Calculated properties

H2 adsorbed on a full inhibitor layer of butyltrihydroxysilane (bound by Si(nBu)(OH)3 → SiC4H11O3* + H*; 2.8 per nm²) on methylated a-SiO2 representing SiOCH, with surface densities of 2.8 nm⁻² for Si-CH3 and 1.4 nm⁻² for OH (simulation cell cross-section 1.45 nm²) was studied in transition-state theory on ωB97M-V//r2SCAN+rVV10 (remark: r2SCAN+rVV10 missed its lab check on layers' densities and losses; one patch of a glass that a learned potential made; the slab may have a lower form), where its Arrhenius activation energy for molecular desorption (250 °C) equals 0.02 eV, its log10 of the molecular desorption rate constant in s⁻¹ at 150 °C equals 12.1, its log10 of the molecular desorption rate constant in s⁻¹ at 250 °C equals 12.2, its log10 of the molecular desorption rate constant in s⁻¹ at 350 °C equals 12.2 and its log10 of the molecular desorption rate constant in s⁻¹ at 450 °C equals 12.2.

Within transition-state theory on r2SCAN+rVV10, tetrakis(dimethylamido)hafnium adsorbed on a full inhibitor layer of p-toluidine (bound by toluidine → C7H8N* + ½ H2; 1.9 per nm²), less one molecule per cell, on bare (0001) face of ruthenium (simulation cell cross-section 1.57 nm²) (remark: not checked against measurements; with estimated vibrations) is found to have an Arrhenius activation energy for molecular desorption (250 °C) of 2.50 eV, a log10 of the attempt frequency for molecular desorption in s⁻¹ at 250 °C of 23.6, a log10 of the molecular desorption rate constant in s⁻¹ at 150 °C of -6.2, a log10 of the molecular desorption rate constant in s⁻¹ at 250 °C of -0.5 and a log10 of the molecular desorption rate constant in s⁻¹ at 350 °C of 3.4.

Bis(acetylacetonato)dioxomolybdenum adsorbed on a full inhibitor layer of acetylacetone (enol) (bound by Hacac → C5H7O2* + ½ H2; 2.7 per nm²) on bare (110) face of tungsten (simulation cell cross-section 1.48 nm²) was studied in transition-state theory on rev-vdW-DF2//r2SCAN+rVV10 (remark: not checked against measurements; with estimated vibrations), where its Arrhenius activation energy for molecular desorption (250 °C) equals 0.63 eV, its log10 of the molecular desorption rate constant in s⁻¹ at 150 °C equals 11.0 and its log10 of the molecular desorption rate constant in s⁻¹ at 250 °C equals 12.4.

Tricarbonyl(trimethylenemethane)ruthenium adsorbed on a full inhibitor layer of aniline (bound by aniline → C6H6N* + ½ H2; 3.0 per nm²) on bare (111) face of rhodium (simulation cell cross-section 0.99 nm²) was studied in transition-state theory on optB88-vdW//r2SCAN+rVV10 (remark: not checked against measurements; its electronic state is in doubt; r2SCAN+rVV10's magnetism here may be an artefact; with estimated vibrations), where its Arrhenius activation energy for molecular desorption (250 °C) equals 0.80 eV, its log10 of the molecular desorption rate constant in s⁻¹ at 150 °C equals 8.0, its log10 of the molecular desorption rate constant in s⁻¹ at 250 °C equals 9.9 and its log10 of the molecular desorption rate constant in s⁻¹ at 350 °C equals 11.1.

Within transition-state theory on r2SCAN+rVV10, tricarbonyl(trimethylenemethane)ruthenium adsorbed on a full inhibitor layer of bis(dimethylamino)dimethylsilane (bound by SiMe2(NMe2)2 → SiC4H12N* + C2H6N*; 1.3 per nm²), less one molecule per cell, on clean (001) surface of C54-TiSi2 (simulation cell cross-section 1.57 nm²) (remark: not checked against measurements; the adsorbed molecule has taken so much charge that it has all but reacted; the slab has a lower form; with estimated vibrations) is found to have an Arrhenius activation energy for molecular desorption (250 °C) of 3.10 eV, a log10 of the molecular desorption rate constant in s⁻¹ at 150 °C of -17.8, a log10 of the molecular desorption rate constant in s⁻¹ at 250 °C of -10.7 and a log10 of the molecular desorption rate constant in s⁻¹ at 350 °C of -5.9.

Tetrakis(dimethylamido)hafnium adsorbed on a full inhibitor layer of phenol (bound by phenol → C6H5O* + H*; 1.7 per nm²) on amorphous Si3N4 surface with 4.3 NH2 nm⁻² and 4.3 NH nm⁻² (simulation cell cross-section 1.16 nm²) was studied in transition-state theory on ωB97M-V//r2SCAN+rVV10 (remark: not checked against measurements; one patch of a glass that a learned potential made; the slab has a lower form; with estimated vibrations), where its Arrhenius activation energy for molecular desorption (250 °C) equals 1.13 eV, its log10 of the molecular desorption rate constant in s⁻¹ at 150 °C equals 5.6, its log10 of the molecular desorption rate constant in s⁻¹ at 250 °C equals 8.2 and its log10 of the molecular desorption rate constant in s⁻¹ at 350 °C equals 9.9.

Within transition-state theory on optB88-vdW//r2SCAN+rVV10, tris(cyclopentadienyl)lanthanum adsorbed on a full inhibitor layer of aniline (bound by aniline + OH* → C6H6N* + H2O; 4.2 per nm²), less one molecule per cell, on amorphous HfO2 film surface with an areal OH density of 6.7/nm² (simulation cell cross-section 1.19 nm²) (remark: not checked against measurements; one patch of a glass that a learned potential made; with estimated vibrations) is found to have an Arrhenius activation energy for molecular desorption (250 °C) of 1.29 eV, a log10 of the molecular desorption rate constant in s⁻¹ at 150 °C of 4.3, a log10 of the molecular desorption rate constant in s⁻¹ at 250 °C of 7.3 and a log10 of the molecular desorption rate constant in s⁻¹ at 350 °C of 9.3.

Within transition-state theory on rev-vdW-DF2//r2SCAN+rVV10, bis(ethylcyclopentadienyl)ruthenium adsorbed on a full inhibitor layer of aniline (bound by aniline → C6H6N* + ½ H2; 3.9 per nm²) on bare (100) face of copper (simulation cell cross-section 1.01 nm²) (remark: not checked against measurements; crowded by its periodic images; with estimated vibrations) is found to have an Arrhenius activation energy for molecular desorption (250 °C) of 0.66 eV, a log10 of the molecular desorption rate constant in s⁻¹ at 150 °C of 10.4, a log10 of the molecular desorption rate constant in s⁻¹ at 250 °C of 11.9 and a log10 of the molecular desorption rate constant in s⁻¹ at 350 °C of 12.9.

Bis(ethylcyclopentadienyl)ruthenium adsorbed on a full inhibitor layer of pentanenitrile (bound by BuCN → C5H8N* + ½ H2; 2.8 per nm²), less one molecule per cell, on bare (100) face of TiN (simulation cell cross-section 1.78 nm²) was studied in transition-state theory on r2SCAN+rVV10 (remark: not checked against measurements; its electronic state is in doubt; with estimated vibrations), where its Arrhenius activation energy for molecular desorption (250 °C) equals 1.30 eV, its log10 of the attempt frequency for molecular desorption in s⁻¹ at 250 °C equals 18.2, its log10 of the molecular desorption rate constant in s⁻¹ at 150 °C equals 2.8, its log10 of the molecular desorption rate constant in s⁻¹ at 250 °C equals 5.8 and its log10 of the molecular desorption rate constant in s⁻¹ at 350 °C equals 7.8.

Tetrakis(dimethylamido)titanium adsorbed on disordered RuO2 layer on Ru(0001), with 3.8 OH per nm² (a model of ruthenium's native oxide) (1.57 nm² cell) was studied in transition-state theory on optB88-vdW//r2SCAN+rVV10 (remark: not checked against measurements; includes a change of the surface's moments; includes a rearrangement of the surface; its electronic state is in doubt; one patch of a glass that a learned potential made), where its Arrhenius activation energy for molecular desorption (250 °C) equals 2.85 eV, its log10 of the molecular desorption rate constant in s⁻¹ at 150 °C equals -10.5, its log10 of the molecular desorption rate constant in s⁻¹ at 250 °C equals -4.0, its log10 of the molecular desorption rate constant in s⁻¹ at 350 °C equals 0.4 and its log10 of the molecular desorption rate constant in s⁻¹ at 450 °C equals 3.5.

Within transition-state theory on r2SCAN+rVV10, tricarbonyl(trimethylenemethane)ruthenium adsorbed on a full inhibitor layer of aniline (bound by aniline → C6H6N* + H*; 2.7 per nm²) on bare amorphous Al2O3 surface (simulation cell cross-section 1.11 nm²) (remark: not checked against measurements; one patch of a glass that a learned potential made; with estimated vibrations) is found to have an Arrhenius activation energy for molecular desorption (250 °C) of 0.87 eV, a log10 of the attempt frequency for molecular desorption in s⁻¹ at 250 °C of 17.6, a log10 of the molecular desorption rate constant in s⁻¹ at 150 °C of 7.2, a log10 of the molecular desorption rate constant in s⁻¹ at 250 °C of 9.2 and a log10 of the molecular desorption rate constant in s⁻¹ at 350 °C of 10.5.

Within transition-state theory on ωB97M-V//r2SCAN+rVV10, HfCl4 adsorbed on a full inhibitor layer of (dimethylamino)trimethylsilane (bound by SiMe3(NMe2) + H* → SiC3H9* + C2H7N; 2.8 per nm²), less one molecule per cell, on hydroxylated (0001) face of hexagonal wurtzite ZnO with OH in bridging positions at 5.6 groups per nm² (simulation cell cross-section 1.44 nm²) (remark: not checked against measurements; the polar slab has an unscreened field; with estimated vibrations) is found to have an Arrhenius activation energy for molecular desorption (250 °C) of 3.72 eV, a log10 of the molecular desorption rate constant in s⁻¹ at 150 °C of -26.3, a log10 of the molecular desorption rate constant in s⁻¹ at 250 °C of -17.9 and a log10 of the molecular desorption rate constant in s⁻¹ at 350 °C of -12.1.

Bis(ethylcyclopentadienyl)ruthenium adsorbed on a full inhibitor layer of (dimethylamino)trimethylsilane (bound by SiMe3(NMe2) → SiC5H14N* + ½ H2; 1.9 per nm²) on bare (111) face of iridium (simulation cell cross-section 1.59 nm²) was studied in transition-state theory on r2SCAN+rVV10 (remark: not checked against measurements; with estimated vibrations), where its Arrhenius activation energy for molecular desorption (250 °C) equals 0.78 eV, its log10 of the attempt frequency for molecular desorption in s⁻¹ at 250 °C equals 18.2, its log10 of the molecular desorption rate constant in s⁻¹ at 150 °C equals 8.9, its log10 of the molecular desorption rate constant in s⁻¹ at 250 °C equals 10.7 and its log10 of the molecular desorption rate constant in s⁻¹ at 350 °C equals 11.9.

Bis(cyclopentadienyl)dihydridomolybdenum adsorbed on a full inhibitor layer of acetic acid (bound by AcOH → C2H3O* + O* + ½ H2; 3.9 per nm²) on bare Mo(110) (1.54 nm² cell) was studied in transition-state theory on r2SCAN+rVV10 (remark: not checked against measurements; with estimated vibrations), where its Arrhenius activation energy for molecular desorption (250 °C) equals 0.73 eV, its log10 of the attempt frequency for molecular desorption in s⁻¹ at 250 °C equals 17.0, its log10 of the molecular desorption rate constant in s⁻¹ at 150 °C equals 8.3, its log10 of the molecular desorption rate constant in s⁻¹ at 250 °C equals 10.0 and its log10 of the molecular desorption rate constant in s⁻¹ at 350 °C equals 11.1.

Bis(ethylcyclopentadienyl)ruthenium adsorbed on a full inhibitor layer of acetic acid (bound by AcOH + OH* → C2H3O2* + H2O; 4.1 per nm²) on a-MoO3 surface (4.1 OH nm⁻²) representing the native oxide of molybdenum (simulation cell cross-section 1.46 nm²) was studied in transition-state theory on HSE06-D3(BJ)//r2SCAN+rVV10 (remark: not checked against measurements; a structure isn't fully relaxed; its electronic state is in doubt; one patch of a glass that a learned potential made; the reference layer relaxed to a lower form; with estimated vibrations), where its Arrhenius activation energy for molecular desorption (250 °C) equals 0.64 eV, its log10 of the molecular desorption rate constant in s⁻¹ at 150 °C equals 10.6, its log10 of the molecular desorption rate constant in s⁻¹ at 250 °C equals 12.1 and its log10 of the molecular desorption rate constant in s⁻¹ at 350 °C equals 13.1.

Tetrakis(dimethylamido)molybdenum adsorbed on amorphous WO3 with 4.1 OH per nm² (a model of tungsten's native oxide) (1.46 nm² cell) was studied in transition-state theory on rev-vdW-DF2//r2SCAN+rVV10 (remark: not checked against measurements; one patch of a glass that a learned potential made), where its Arrhenius activation energy for molecular desorption (250 °C) equals 1.65 eV, its log10 of the molecular desorption rate constant in s⁻¹ at 150 °C equals 1.5, its log10 of the molecular desorption rate constant in s⁻¹ at 250 °C equals 5.3, its log10 of the molecular desorption rate constant in s⁻¹ at 350 °C equals 7.8 and its log10 of the molecular desorption rate constant in s⁻¹ at 450 °C equals 9.6.